rev-vdW-DF2 predicts that the reaction NH3* → NH2* + H* on Mo(110) precovered with 7.1 F per nm² (1.12 nm² cell) (remark: this method missed its lab check on clean surfaces' barriers; the barrier may be too high, as the path starts above the reactants' lowest state; the layer rearranges into a higher form than its reference, and a lower one may exist; any barrier to entering the layer is left out) has an E$_{TS}$ − E(gas-phase reactant) of -0.10 eV.

PBEsol on r²SCAN geometries gives slip by 1/3[-1-123] on (11-22) in hexagonal InP (#186) (between atomic planes 1.33 Å apart) (remark: not checked against measurements) an unstable stacking fault energy γ$_{usf}$ with relaxation only normal to the slip plane of 1546 mJ/m².